We ran HSE06 on a neutral zinc vacancy (next to 3 Zn) in orthorhombic Zn₃PtY₂ [Pmm2] (24-atom host supercell, chemical potentials taken from the elemental phases) (remark: doubtful: it includes the strain energy of another functional's geometry) and found that its formation enthalpy is 1.45 eV.
When aluminum replacing indium (site 4 of 6) in monoclinic ordered InP₀.₅Sb₀.₅ [Pm] (1 out of 12) is calculated with HSE06, the substitution energy is -0.43 eV.
We ran r2SCAN on cubic PtMgLiSb [F4̄3m] and found that its unit-cell parameter a is 6.480 Å. In the lab, it shows a = 6.308 Å (filled zincblende type).
When rhodium replacing iridium in hexagonal Co₃Ir₃W₂ [P6̄m2] (Rh doping level: 16.7%) is calculated with PBEsol+DMFT, the largest paramagnetic-state d-shell local moment at long times is 0.323 μB and the largest instantaneous d-electron local moment is 1.494 μB.
When Pd2NiPt3Si4 [Amm2] is calculated with LDA (remark: doubtful: it includes the strain energy of another functional's geometry), the formation enthalpy is -0.53 eV/atom.
When a (010)-oriented orthorhombic titanium aluminide surface [Pmma] (t_film = 13.5 Å) is calculated with r²SCAN+D3(BJ)-ATM, the γ_surf is 1.86 J/m^2.
We ran r²SCAN+rVV10 on neutral sulfur on the selenium site (site 3 of 4) in triclinic ordered GeS₀.₃₇₅Se₀.₆₂₅ [P1] (32-atom host supercell) and found that its avg. 1NN radial relaxation around the defect (+ outward, − inward) is -0.081 Å and its largest displacement of a host atom is 0.090 Å.
When orthorhombic Ru₆Ti₅Sb [Immm] is calculated with r2SCAN, the formation enthalpy is -0.75 eV/atom.
When a slab model of the (100) surface of TiGeO₄ (thickness ≈ 9 Å, indices referred to the ordered cell, Sn substituted for the outermost Ti) is calculated with r2SCAN, the E_vac − E_CBM is 4.59 eV.
We ran PBEsol on a neutral strontium vacancy (site 3 of 3) in orthorhombic Fe₄CaSr₃O₁₂ [Amm2] (40-atom host supercell, chemical potentials taken from the elemental phases) and found that its formation enthalpy is 7.94 eV.
When a (100)-oriented tetragonal In₂BSb₃ surface [I4̄m2] (t_film = 4.2 Å) is calculated with r2SCAN, the γ_surf is 0.37 J/m^2.
We ran HISS+SOC on a (112̄0)-oriented trigonal BeSrSbH surface [P3m1] (t_film = 8.4 Å) and found that its calculated direct gap Eg,dir is 2.205 eV.